Calculated properties

Compound & Symmetry & System & Functional & Remark & Result \\
\hline
In₂GaAlSb₄ & No. 82 & - & rev-vdW-DF2 & - & volume 33 Å³ per atom \\
Ga$_4$InPAs$_4$ & No. 160 & at p = 3 GPa & DFT-HSE06 & - & change in volume -3.816 % \\
CsRb₂KH₄ & No. 65 & - & DFT-HSE06 & - & theoretical band gap 3.6 eV \\
CrRu & Pm-3m & - & BLYP & - & magnetic moment 1.0 μB per atom \\
BiIn$_2$Ni$_4$Ti$_4$Sb & No. 82 & - & PBEsol+U & - & volume 17 Å³ per atom \\
ZnO & P63mc & -1% biaxial strain in the (11-20) plane & Tersoff (force field) & without LO-TO splitting & highest zone-center phonon 699 cm⁻¹ \\
InZnLaCa & No. 44 & - & DFT-HSE06 & - & theoretical band gap 0.0 eV \\
LaBiRuAlO6 & R3 & at 3 GPa & DFT-PBEsol & - & volume 11 Å³ per atom \\